Simulation summary

crystal, symmetry, system, theory, remark, result
amorphous oxide of Ga and Zn in the atomic ratio 5:1, -, "O atom (bonded to 3 Ga; 3.89 Å from the defect) at interstitial H (charge -1; as a hydroxyl; nearest metals Zn at 2.5 Å, Ga at 2.5 Å, Ga at 2.5 Å, Ga at 2.6 Å and Ga at 2.8 Å)", r²SCAN, "not checked against measurements; a learned potential made the glass; metals trap two of the electrons; includes a lasting rearrangement of the glass; without the cell's charged background, about 0.2 eV higher per unit of positive charge; with the core hole its sign may differ", initial-state oxygen 1s core-electron binding energy minus its mean value in the film without defects 0.22 eV; defect-induced initial-state shift in the O 1s binding energy of the same atom 0.11 eV
"hydroxylated wurtzite ZnO(0001), with 5.6 bridging OH per nm²", -, "ordered monolayer of the aminosilane C22H49NSi (O-H* + R-SiMe2(NMe2) → O-SiMe2R* + HNMe2, R = octadecyl), 2.77 molecules per nm², 1 per cell", BEEF-vdW on rev-vdW-DF2 geometries, not checked against measurements; the polar slab has an unscreened field, "ΔE_rxn per molecule (vs uncoated surface + gas, negative if favourable) -1.82 eV"
β-Si3N4(0001) with 6.0 NH2 and 6.0 NH per nm², -, "band of the symmetric Si-Cl stretch of Cl bonded to Si (mixed with the skeletal bend at SiH bonded to two Cl and N; one mode per cell) at the reacting site after the step N-H* + SiHCl3 → N-SiHCl2* + HCl, 1.5 nm² cell", GGA-PBEsol, "such values missed their lab check in r2SCAN+rVV10; the product may have lower forms; less sure, as it couples to atoms that were held", harmonic vibrational wavenumber ν̃ 492 cm⁻¹
Si(100)-2×1 slab with the dangling bond of every dimer atom saturated by one H, -, "reaction Si-H* + Ta(NMe2)5 → Si-NMe2* + TaH(NMe2)4 (ligand's swap with surface hydrogen), lateral cell size 1.18 nm²", r2SCAN+rVV10, not checked against measurements, "adsorption energy E_ads of the reactant (negative = exothermic) -0.80 eV; final-state energy with the by-product desorbed, referenced to the isolated reactants 0.12 eV; E(adsorbed products before desorption) − E(separated reactants) 0.16 eV; desorption energy of the gas-phase product -0.03 eV"
clean 4H-SiC(11-20) surface, -, "Ga atom (in C2H6Ga; bonded to 2 C, and to C of the surface) of reacted GaMe3 (split into C2H6Ga (on C) and CH3 (on Si)), θ = 0.93 nm⁻²", r2SCAN+rVV10, other products may be lower, shortest Ga–C bond length 1.97 Å; length of the longest gallium–carbon bond 1.98 Å; interatomic distance of the Ga-C bond (adsorbate to substrate) 2.01 Å; vertical distance above the highest heavy atom of the adsorbate-free surface 1.5 Å
adjacent Hf-on-W and O-on-Se substitution pair in suspended monolayer 2H-WSe2, -, -, r2SCAN+rVV10, depends on the cell's size; such values missed their lab check, (+1/0) thermodynamic transition level above the valence band edge -0.21 eV; (+1/0) thermodynamic transition level below the conduction band edge 1.91 eV; vacuum-aligned ε(+1/0) -5.55 eV
"hydroxylated α-cristobalite SiO2(101) (4.9 OH/nm², single silanols)", -, "etch step (*O)3SiBr + HF(g) → (*O)3SiF + HBr(g) (HF replacing Br), 1.63 nm² slab model", transition-state theory on HSE06-D3(BJ)//r2SCAN+rVV10 with a CCSD(T) cluster correction, r2SCAN+rVV10 missed its lab check on barriers, "log10 k (k in s⁻¹, reaction from the adsorbed state, 25 °C) -18.4; log10 k (k in s⁻¹, reaction from the adsorbed state, 250 °C) -5.2; log10 k (k in s⁻¹, reaction from the adsorbed state, 600 °C) 1.8"
rhombohedral Pb2ZrTiO6 (PZT 50/50), R3m, "Co interstitial, under the most favourable growth conditions for the dopant, Δμ_Co = 0 eV relative to the elemental phase", r2SCAN with HSE06 band edges, a lower state may be missing; not checked against measurements, charge-state -1 formation energy (E_F at the VB maximum) 6.04 eV; ΔH_f (E_F = E_VBM + E_g/2) 1.01 eV
a-Hf2Si2O5N2, -, "reaction Si-O + NH3 → Si-NH2 + H-O of one molecule with one Si-O bond, at one 1.61 Å bond picked for a low product, with the attacked Si bonded to 3 O and 1 N, and the leaving O to 1 Si and 1 Hf at an angle of 97° to the bond", transition-state theory on r2SCAN+rVV10, "not checked against measurements; a learned potential made the glass; other bonds change too; may be several orders of magnitude too high; the search is unsure in glasses with a metal; the highest of 2 saddles; includes the molecule's move from another atom, where it may react more easily; no tunnelling or back reaction", "log10(k/s⁻¹) at 25 °C, with the molecule already next to the bond -7.8"
reaction HBr* → Br* + H* on Si-terminated NbSi2(10-12) precovered with 6.5 Br per nm², -, lateral cell area: 1.53 nm², rev-vdW-DF2, this method missed its lab check on clean surfaces' barriers; the surface itself rearranges, activation energy from the adsorbed reactant 0.66 eV; transition-state energy relative to the separately adsorbed products 1.33 eV; transition-state energy referenced to the vapor-phase reactant 0.39 eV
orthorhombic RhSi (rhodium silicide), Pnma, "Ir diffusion by exchange with a vacancy, replacing rhodium, paired with a rhodium vacancy, b the shortest and c the longest axis", r²SCAN, -, "Q_Bader(Ir), lowest-energy state -1.55 e; m_Ir, lowest-energy state 0 μB; relaxation volume in the lowest-energy state -3.0 Å3; shortest Ir-Si distance in the lowest-energy state 2.41 Å; shortest Ir-Rh distance in the lowest-energy state 2.91 Å"
amorphous oxide of In and Zn in the atomic ratio 1:1, -, "Zn atom (bonded to 4 O; 2.29 Å from the defect) at an O vacancy (charge 0; the missing O was bonded to 2 In and 2 Zn; nearest metals Zn at 1.7 Å, In at 1.8 Å, In at 2.1 Å, Zn at 2.3 Å and Zn at 3.0 Å)", r²SCAN, not checked against measurements; a learned potential made the glass; with the core hole its sign may differ, initial-state zinc 1s core-electron binding energy minus its mean value in the film without defects 0.58 eV; defect-induced initial-state shift in the Zn 1s binding energy of the same atom 0.18 eV
attack of H3PO4(aq) that breaks the Si–N bond of Si(NH2)2(OH)-NHSiH3 (a cluster representing silicon nitride), -, "2 extra explicit H2O, [etchant] = 1 M, associative pathway", r2SCAN-D4/SMD//B3LYP-D4, "this method missed its lab check; probably overstates the barrier, as another protonated group would leave first; another path, with a much lower barrier, may be taken instead; ωB97M-V's Si-N barriers are far below those from measured etch rates", "overall free-energy barrier ΔG‡ (25 °C, largest climb from the reactants or any earlier minimum) 41.1 kJ mol⁻¹; log10(k_Eyring/s⁻¹) per bond at 25 °C with 1 mol/L etchant 5.6"
net deposition reaction TiBr4 (g) + 3 SiH3N(CH3)2 (g) -> TiSi (s) + 3 HN(CH3)2 (g) + 2 SiBr2 (g) + 3 H2 (g), -, -, r2SCAN+rVV10//rev-vdW-DF2, "this method missed its lab check, putting depositions too far uphill", electronic energy of reaction 4.23 eV; reaction Gibbs energy at 200 °C with all gaseous species at partial pressures of 1 bar 1.81 eV; reaction Gibbs energy at 300 °C with all gaseous species at partial pressures of 1 bar 1.31 eV; reaction Gibbs energy at 400 °C with all gaseous species at partial pressures of 1 bar 0.81 eV
entrance-channel complex of the gas-phase MoO2(C2H5)Cl + Zn(C2H5)2 → MoO2(C2H5)2 + Zn(C2H5)Cl exchange reaction, -, singlet state, PW6B95-D3(BJ)//ωB97X-D3(BJ), not checked against measurements, H − H(separated reactants) at 298 K -28.6 kJ mol⁻¹
post-reaction complex of the abstraction Al(CH3)2Cl + NH2 → Al(CH2)(CH3)Cl + NH3 in the gas phase, -, spin multiplicity 2, PBE0-D3(BJ)//ωB97X-D3(BJ), not checked against measurements, H − H(separated reactants) at 298 K -145.5 kJ mol⁻¹